DFT results

Q: What does r2SCANh give for gamma-InSe (R3m) (+1.2% (0001) biaxial strain)?
A: The computed band gap E$_{g}$ is 1.00 eV.
Experiment gives unstrained InSe (γ, R3m) a band gap of 1.29 eV.

Task: estimate the MGGAC result for Na$_{2}$SrSiO$_{4}$ (I$\bar{4}$2m).
Answer: computed band gap E$_{g}$ 4.97 eV

Task: estimate the r2SCAN+rVV10 result for HfMo$_{2}$O$_{8}$ (P$\bar{3}$m1) (-3.6% (0001) biaxial strain).
Answer: volume per atom 15.6 Å³/atom

Q: What does PET-MAD-S 1.6 (machine-learned potential) give for LiCaP (P4/nmm) (remark: without LO-TO splitting)?
A: The ω$_{max}$(Γ) is 426 cm⁻¹.

Q: What does HSE give for Sr2AlNbO6 (Fm-3m) (+1% biaxial strain in the (001) plane)?
A: The volume per atom is 11.9 Å³/atom.

Task: estimate the PBEsol+SOC result for CoNi$_{3}$Pd$_{2}$ (P2/m).
Answer: electronic DOS in a window of about ±0.2 eV centered on the Fermi energy 1.373 states/eV per atom, max. atomic spin moment m$_{s}$ 1.863 Bohr magnetons and magnitude of the largest atomic orbital magnetic moment 0.083 Bohr magnetons

Q: What does GGA-PBEsol give for VPtGe (P2$_{1}$/m) (+4.5% (100) biaxial strain)?
A: The volume per atom is 14.8 Å³/atom.

Q: What does SevenNet-l3i5 (machine-learned potential) give for MgLuCu$_{2}$ (Fm$\bar{3}$m)?
A: The formation energy from the elements is -0.24 eV/atom.

Q: What does r²SCAN give for ordered Sb$_{1.5}$P$_{1.5}$AsAl (Imm2)?
A: The formation energy from the elements is 0.00 eV/atom.

Q: What does r²SCAN give for ordered LiTaSe$_{0.5}$S$_{1.5}$ (P3m1) (uniaxial strain ∥ [1$\bar{1}$00]: -0.75%)?
A: The energy difference ΔE with respect to the unstrained lattice is 0.541 meV/atom and the uniaxial stress σ (positive in tension) is -1.437 GPa.

Task: estimate the LDA result for LuScInF$_{7}$ (Amm2).
Answer: computed E$_{g}$^dir 4.370 eV

Q: What does GGA-PBEsol give for GaAl$_{2}$As$_{2}$Bi (Cm)?
A: The lowest Γ-point phonon frequency excluding acoustic modes (imaginary reported as negative) is 48.72 cm⁻¹, the κ$_{l}$,avg (300 K) is 13.47 W/mK and the isotopically pure lattice thermal conductivity κ$_{pure}$ at room temperature, averaged over x, y and z is 13.53 W/mK.